{"formula": "HfTi2PdNi3Sb4", "sg": "Pm", "xc": "LAK", "electronic DOS in a window of about ±0.4 eV centered on the Fermi energy [states/eV per atom]": 0.407}